| Formula | System | Method | Remark | C 1s BE shift relative to the free EtCOOH molecule (C bonded to 2 O and C) [eV] | Final-state (screening) part of the C 1s shift (relative to C bonded to 2 O and C in gaseous EtCOOH) [eV] |
|---|---|---|---|---|---|
| bare monoclinic-phase HfO2 (-111) substrate | C atom (in C3H5O2; bonded to 2 O and C) of reacted EtCOOH (split into C3H5O2 (on Hf) and H (on O)), surface coverage 0.76 nm⁻² | r²SCAN ΔSCF on r²SCAN+rVV10 geometries | not checked against measurements; other products may be lower; less sure, as electrons probably drifted into a level that the hole pulls down | -1.13 | -1.91 |